W<sub>3</sub>Co in #223 | LDA | average DOS within approximately ±0.2 eV of the Fermi level: 1.308 states/eV per atom | spin polarisation in the vicinity of the Fermi level: -17.26 % | highest spin magnetic moment among all atomic sites: 0.670 Bohr magnetons
V<sub>3</sub>Zn in #65 | SevenNet-l3i5 (machine-learned potential) | ΔH<sub>f</sub>: 0.0 eV per atom